Calculated properties

[r2SCAN+rVV10] MgO:Be (rock salt, 8 Be_Mg in 16 f.u.), lowest arrangement found, stress-free (remark: not checked against measurements; the rock-salt cell is probably only metastable; the rock-salt cell is far from its ideal form): energy ΔE relative to a phase-separated mixture of 0.5 MgO (B1) and 0.5 BeO (B4) = 314.1 meV per formula unit
[r2SCAN+rVV10] unsupported ultrathin film of rutile-phase TiO2 (P42/mnm) consisting of 6 cation planes parallel to (110), 2×1 cell, bare, doped with 2 Gd for Ti and 1 O vacancy per 38 Å² cell, dopants in the outermost cation layer (remark: not checked against measurements; includes a lasting rearrangement of the host): site-averaged gadolinium effective coordination number = 6.2, average bond length around gadolinium = 2.304 angstrom, average net Bader charge per Gd atom = 2.12 e, shortest Gd–Gd distance = 3.18 angstrom, distance from the O vacancy to the nearest Gd atom = 1.47 angstrom, average bond vector change in regions remote from the dopants = 0.03 angstrom
[r²SCAN] Ga2O3 in the amorphous state, O atom (bonded to 3 Ga; 2.28 Å from the defect) at interstitial H (charge -1; as H on metal; nearest metals Ga at 1.6 Å, Ga at 1.8 Å, Ga at 2.8 Å, Ga at 2.8 Å and Ga at 3.0 Å) (remark: such values missed their lab check; a learned potential made the glass; usually not the lowest form at this charge; includes a lasting rearrangement of the glass): nuclear quadrupole coupling constant C_Q of ¹⁷O = 4.01 MHz, asymmetry η_Q of the quadrupole coupling tensor = 0.27
[HSE06 on r2SCAN geometries] GaP (No. 216), primary Ga recoil, bonded to 4 P, 144-atom cell at 0 K, kicked along [-1 0.15 0.55], 46° from pointing at a bonded neighbour, on a line that passes 1.1 Å from the P atom 4.4 Å ahead, one trajectory after a recoil of 27.1 eV (remark: not checked against measurements; may depend on the cell's size, as an interstitial ended nearer an image of its vacancy; run without spin, though a magnetic state lies lower): stored energy of the relaxed damage = 7.91 eV
[HSE06 on r2SCAN+rVV10 geometries] tetragonal (P42/nmc) Hf0.5Zr0.5O2 co-doped with 6.25 at.% Y and 3.12 at.% W (cation basis), stress-free, one quasi-random Zr15Hf14Y2WO64 cell (remark: not checked against measurements): theoretical E_g (counting any defect levels) = 4.31 eV
[ωB97M-V/SMD//B3LYP-D4] the aqueous cleavage of the Si-N bond of SiF2-NH in the ring SiF2NH(SiH2NH) (a cluster model of silicon nitride) by HF2⁻, 3 further explicit waters, etchant at 1 mol/L, associative path (remark: this method missed its lab check; the change with temperature is unreliable; rough, as its top isn't a saddle; ωB97M-V's Si-N barriers are far below those from measured etch rates): activation free energy at 80 °C (largest rise from the reactants or any earlier minimum) = 35.2 kJ/mol, log10 of the Eyring rate constant per bond (s⁻¹) at 80 °C and 1 M etchant = 7.7
[RPBE//rev-vdW-DF2] adsorbed cyclo[CCCCHCH] on Al-terminated ZrAl3(110) in the D0₂₃ structure (remark: the same calculation in rev-vdW-DF2 missed its lab check): reaction energy of formation from gaseous CH4 and gaseous H2 = 7.97 eV
[r²SCAN] wurtzite GaN (P63mc), Li on Ga's site next to Mn on Ga's site, in its lowest form at each charge (remark: not checked against measurements): P_min (q = 0), lowest principal value of the elastic dipole tensor P_ij (P > 0 for expansion) = -2.7 eV, middle principal value of the elastic dipole tensor P_ij at q = 0 (positive = expands the crystal) = -1.1 eV, highest principal component of the elastic dipole tensor, P_max (charge state 0, positive for expansion of the host) = 0.0 eV
[r2SCAN+rVV10] β-Si3N4(0001) surface terminated with 6.0 NH2 and 6.0 NH per nm², band of the symmetric N-H stretch of weakly hydrogen-bonded NH2 bonded to Si (3 modes per cell) at the reacting site before the step N-H* + RuCp2 → N-Ru(C5H5)* + CpH, 1.5 nm² cell (remark: not checked against measurements): IR intensity per cell with the field normal to the surface = 0.0 km/mol
[TASK on r2SCAN geometries] MgZnO2 (Pmc21) with H on 1.56% of the O sites (6.6×10²⁰ cm⁻³), ordered alloy, periodic array of neutral dopants, site beside 2 Mg and 2 Zn, at the undoped r2SCAN lattice, site symmetry m, no spin-orbit coupling (remark: not checked against measurements; another form is close in energy, and other methods may prefer it): shift of the valence band maximum on doping, referenced to the host atomic cores = -0.012 eV, unfolded weight at the valence band edge E_v = 92 %, H-projected weight of the valence-band edge = 0.0 %, doping-induced conduction band edge shift (aligned at the host cores) = 0.035 eV, unfolded spectral weight of the conduction band minimum = 98 %, CBM weight on H = 1.1 %
[rev-vdW-DF2] elementary step Rh(cyclo[CCH2CH2CHCHCH2CH2CH])(ads) → Rh(ads) + cyclo[CCH2CH2CHCHCH2CH2CH](ads) on Rh(211) at an O precoverage of 15.0 nm⁻², 1.07 nm² cell (remark: this method puts whole depositions too far uphill; the surface itself rearranges; the layer rearranges into a higher form than its reference, and a lower one may exist; the search may have missed a lower arrangement of the layer): ΔE_r (each adsorbed species calculated separately) = 0.54 eV
[r2SCAN ΔSCF on r2SCAN+rVV10 geometries] clean (110) surface of RuAl, F atom (bonded to Al and Ru of the surface) of reacted ClF3 (split into Cl (on Al and Ru), F (on Al and Ru) and 2 × F (on Al)), coverage 1.00 per nm² (remark: not checked against measurements; other products may be lower): ΔE_B(F 1s) + Φ(adsorbate-free surface), relative to the average over 3 F bonded to Cl in gaseous ClF3 = -4.22 eV, initial-state part of the F 1s shift (relative to F bonded to Cl in gaseous ClF3, a mean over 3 such atoms, after adding the adsorbate-free surface's work function) = -1.45 eV, final-state (screening) part of the F 1s shift (relative to F bonded to Cl in gaseous ClF3, a mean over 3 such atoms, after adding the adsorbate-free surface's work function) = -2.77 eV
[r²SCAN] In-Zn-O in the amorphous phase (In:Zn at. ratio 2:1), O atom (bonded to 2 In and 2 Zn; 3.24 Å from the defect) at an O vacancy holding one H (charge -1; as H on metal; the missing O was bonded to 3 In; nearest metals In at 1.8 Å, In at 2.0 Å, In at 3.0 Å, In at 3.5 Å and Zn at 3.5 Å) (remark: not checked against measurements; a learned potential made the glass; it may ionize in a larger cell; metals trap two of the electrons, and in HSE06 such forms are almost never as stable as charge +1; includes a lasting rearrangement of the glass; without the cell's charged background, about 0.2 eV higher per unit of positive charge; with the core hole its sign may differ): initial-state chemical shift of the O 1s binding energy from its mean in the defect-free film = -0.11 eV, initial-state O 1s core-level shift (CLS) from the same atom's binding energy in the pristine structure = 0.02 eV
[r2SCAN+rVV10] antipolar orthorhombic (Pbca) ZrO2 doped with 6.25 cat.% Ba, charge-compensated by oxygen vacancies on 3.12% of the O sites, clamped to the polar phase's (111) plane at -2% biaxial strain, in its own lowest orientation, one quasi-random Zr30Ba2O62 cell: effective coordination number of Ba = 7.3, mean bond distance of Ba to its bonded neighbours = 2.635 angstrom, effective coordination number of Zr = 6.5, mean bond distance of Zr to its bonded neighbours = 2.130 angstrom, effective coordination number of O = 3.2, mean bond distance of O to its bonded neighbours = 2.130 angstrom
[rev-vdW-DF2] N(CH3)2(ads) on Mo3Si(110) with Si termination and a precoverage of 11.8 Si/nm², 1.35 nm² cell (remark: the surface itself rearranges): nearest-neighbour N_ads–Si_surf distance = 1.72 angstrom, d_C–H of the adsorbed species = 1.10 angstrom, d_C–N of the adsorbed species = 1.46 angstrom
[r²SCAN] amorphous In-Ga-Zn oxide (In:Ga:Zn = 5:1:3), O atom (bonded to 2 In and 1 Ga; 2.99 Å from the defect) at an O vacancy holding one H (charge -1; as H on metal; the missing O was bonded to 4 In; nearest metals In at 1.8 Å, In at 1.9 Å, In at 2.1 Å, In at 2.8 Å and Ga at 3.7 Å) (remark: such values missed their lab check; a learned potential made the glass; it may ionize in a larger cell; metals trap two of the electrons, and in HSE06 such forms are almost never as stable as charge +1): nuclear quadrupole coupling constant C_Q of ¹⁷O = 4.74 MHz, asymmetry η_Q of the quadrupole coupling tensor = 0.43
[LAK on r2SCAN geometries] Ga-Zn-O in the amorphous phase (Ga:Zn at. ratio 1:1), O atom (bonded to 2 Ga and 1 Zn; 2.78 Å from the defect) at an O vacancy holding one H (charge -1; as H on metal; the missing O was bonded to 1 Ga and 3 Zn; nearest metals Ga at 1.8 Å, Zn at 2.6 Å, Zn at 2.6 Å, Zn at 2.7 Å and Ga at 2.8 Å) (remark: such values missed their lab check; a learned potential made the glass; metals trap two of the electrons; includes a lasting rearrangement of the glass): nuclear quadrupole coupling constant C_Q of ¹⁷O = 5.22 MHz
[PBEsol on HSE06 geometries] amorphous In3GaZn2O8 with an amorphous Al2O3 overlayer, O vacancy (charge +2; 0.4 Å into the amorphous Al2O3 from the interface; nearest its centre are O at 1.8 Å, Zn at 1.9 Å and Al at 2.4 Å) in a stack (remark: atoms' shifts narrowly missed their lab check; one small model of the interface; includes a wider rearrangement of the stack): defect-induced ΔE_B(O 1s) (initial state, one atom 2.7 Å from the defect center, higher of 2 distinct values there) = 0.65 eV, defect-induced initial-state ΔE_B(O 1s) for one atom at a distance of 2.8 Å from the defect center = 0.48 eV, defect-induced initial-state ΔE_B(O 1s) for one atom at a distance of 2.9 Å from the defect center = 0.41 eV, defect-induced initial-state ΔE_B(Al 2p) for one atom at a distance of 3.0 Å from the defect center = 0.56 eV, defect-induced initial-state ΔE_B(Al 2p) for one atom at a distance of 3.2 Å from the defect center = 0.46 eV, change in O 1s binding energy on introducing the defect (initial-state model, single atom, lower in value of 2 kinds of site 3.2 Å from the defect centre) = 0.30 eV
[HSE06] cubic Y2O3, Si_Y-Si_Y associate, charge +1, spin 1/2, on the Y site with 6 O at a mean 2.28 Å and the Y site with 6 O at a mean 2.28 Å, about C1 symmetry, nucleus: O with 4 Y at 2.24 to 2.29 Å, 4.23 Å from the atom with the most spin (remark: this charge is never the stable one): smallest-magnitude principal value of the ¹⁷O hyperfine tensor = -12.2 MHz, intermediate-magnitude principal value of the ¹⁷O hyperfine tensor = -12.9 MHz, ¹⁷O A-tensor eigenvalue of largest magnitude = -22.1 MHz, core-polarisation term of the isotropic ¹⁷O HFCC = 1.88 MHz
[r2SCAN+rVV10] clean (2 × 1) Si(001) surface, band of the Si-Cl stretch of Cl bonded to Si (one mode per cell) at the reacting site after the step SiH3Cl(g) → SiH2Cl* + H* (at neighbouring atoms of two dimers in one row (bare Si and bare Ge)), 2.4 nm² cell (remark: the product may have lower forms): average bond length for the stretching mode = 2.058 angstrom, k_∥ (Cartesian, interatomic, along the bond) = 14.7 eV/Å²
[LAK on r2SCAN geometries] a-InGaZnO (In:Ga:Zn = 2:1:2), Zn atom (bonded to 5 O at 1.98 to 2.25 Å), defect-free, quenched sample 6 (remark: such values missed their lab check; a learned potential made the glass): ⁶⁷Zn NMR quadrupolar coupling parameter C_Q = 15.2 MHz
[r2SCAN+rVV10] α-AlF3(01-12) at its sixfold-coordinated site, reaction Al(tfac)2* + F* + Htfac(g) → Al(tfac)3* + HF(g) (tfac = trifluoroacetylacetonate) at a top Al atom (originally bonded to 6 F), 1.92 nm² cell (remark: not checked against measurements; a state may be metastable): reaction energy ΔE for taking up the ligand = 1.93 eV
[LAK ΔSCF on r2SCAN geometries] a-InGaZnO (In:Ga:Zn = 1:2:1), In atom (with a share of the trapped electrons; neighbours O at 2.12, 2.15, 2.18 and 2.44 Å; nearest metal In at 2.84 Å; 4.49 Å from the defect) at interstitial H (charge -1; as a hydroxyl; nearest metals Ga at 2.3 Å, Ga at 2.3 Å, Zn at 2.8 Å, Zn at 3.0 Å and In at 3.0 Å) (remark: not checked against measurements; a learned potential made the glass; metals trap two of the electrons, and in HSE06 such forms are almost never as stable as charge +1; includes a lasting rearrangement of the glass; without the cell's charged background, about 0.2 eV higher per unit of positive charge): In 3d core-level shift (CLS) from the mean In binding energy in the pristine film = -0.31 eV
[r2SCAN with half a core hole] a-InGaZnO (In:Ga:Zn = 1:4:1), O atom (neighbours Ga at 1.79 Å (which has 4 O), Ga at 1.88 Å (5 O), Ga at 2.21 Å (5 O); 3.57 Å from the defect) at an O vacancy (charge +2; the missing O was bonded to 1 In, 2 Ga and 1 Zn; nearest metals In at 2.4 Å, Ga at 2.5 Å, Zn at 2.7 Å, Ga at 2.8 Å and Zn at 3.2 Å), 1 eV broadening, energy scale calibrated to ZnO's measured peak (remark: not checked against measurements; a learned potential made the glass; includes a lasting rearrangement of the glass): σ_peak (O K-edge absorption, 1st of 4 peaks) = 1.12 Mb, σ_peak (O K-edge, 2nd of 4 peaks) = 0.89 Mb, O K-edge NEXAFS cross section at the 3rd of 4 maxima = 0.57 Mb, photoabsorption cross-section σ at O K-edge peak 4 of 4 = 0.53 Mb
[ωB97M-V/SMD//B3LYP-D4] fourth transition state in the aqueous cleavage of the Si-N bond of Si(NHSiH3)2F-NHSiH3 (a cluster model of silicon nitride) by HF with H3PO4, 3 further explicit waters, etchant at 1 mol/L, its parts already together, associative path; at this point: 2 H transfers: WBI of the Si–N bond to the leaving group = 0.60, leaving N atom charge (IAO) = -1.12 e
[rev-vdW-DF2] bare Nb(110), ordered monolayer of the thiol C6H6S (R-SH → RS* + ½ H2, R = phenyl), 4.34 molecules per nm², 2 per cell (remark: this kind of calculation missed its lab check): SAM thickness (uncoated surface's top atom to molecules' top atom, H atoms excluded) = 6.3 angstrom
[PW6B95-D3(BJ)//ωB97X-D3(BJ)] the gas-phase ligand exchange Rh(acac)(cod) + SiH3N(CH3)2 → Rh(N(CH3)2)(cod) + SiH3OC(CH3)(CHC(CH3)(O)), acac: acetylacetonate, cod: 1,5-cyclooctadiene (remark: not checked against measurements): enthalpy of reaction at 298 K = 156.4 kJ/mol
[r²SCAN] a-InGaZnO (In:Ga:Zn = 4:1:1), O atom (bonded to 4 In; 2.99 Å from the defect) at interstitial H (charge +1; as a hydroxyl; nearest metals Ga at 2.6 Å, In at 2.6 Å, In at 2.8 Å, In at 3.0 Å and In at 3.3 Å) (remark: not checked against measurements; a learned potential made the glass; the structure isn't a minimum in HSE06; includes a lasting rearrangement of the glass; without the cell's charged background, about 0.2 eV higher per unit of positive charge; with the core hole its sign may differ): initial-state chemical shift of the O 1s binding energy from its mean in the defect-free film = -0.07 eV, initial-state O 1s core-level shift (CLS) from the same atom's binding energy in the pristine structure = 0.20 eV
[harmonic free energies on optB88-vdW//rev-vdW-DF2] an adlayer of NH3 on Al/Cu-terminated θ-CuAl2(101), 1.41 nm² cell (remark: not checked against measurements; rough, and ignores reactions): coverage in equilibrium with 10 Pa of NH3 at 200 °C = 0.0 per nm², coverage in equilibrium with 10 Pa of NH3 at 300 °C = 0.0 per nm², coverage in equilibrium with 10 Pa of NH3 at 400 °C = 0.0 per nm²
[HSE06-D3(BJ)//r2SCAN+rVV10] (-111) surface of monoclinic ZrO2, hydroxylated with 4.5 bridging OH per nm², reaction O-H* + Sn(NMe2)4 → O-Sn(NMe2)3* + HNMe2 (first ligand exchange), 1.33 nm² cell: theoretical band gap of the thin slab before the reaction step (surface states included) = 5.54 eV, energy of the slab's highest occupied state with respect to vacuum prior to reaction = -7.23 eV, slab LUMO energy relative to vacuum before the reaction step = -1.69 eV, theoretical thin-slab band gap with surface states for the activated complex = 3.85 eV, theoretical thin-slab band gap with surface states for the product surface after any gaseous product has desorbed = 4.39 eV, vacuum-aligned highest occupied eigenvalue of the slab in the final state without any gas-phase product = -5.85 eV
[PBEsol on HSE06 geometries] polar orthorhombic HfO2 (No. 29), Ta_Hf, charge 0, spin 1/2, about C1 symmetry (remark: the electron may be partly the host's own): total hafnium spin population = 0.13 electrons, total oxygen spin population = 0.27 electrons, total tantalum spin population = 0.60 electrons
[PBEsol on rescaled r2SCAN geometries] Ni3Al (No. 221), N bound to the Ni vacancy, N next to 5 Ni, including the vacancy's formation, N taken from N2 gas, removed Ni referred to the pure element (remark: not checked against measurements; run without spin, though r2SCAN would give the crystal moments): heat of solution without zero-point correction = 0.71 eV, zero-point-corrected dissolution energy (zero-point term from r²SCAN) = 0.75 eV